formula; space group; system; method; defect formation energy [eV]
La2HfRh4Ge3; P-4m2, No. 115; neutral Hf antisite on the Rh site (site 2 of 3), 30-atom cell, from the pure elements; r2SCAN; 1.56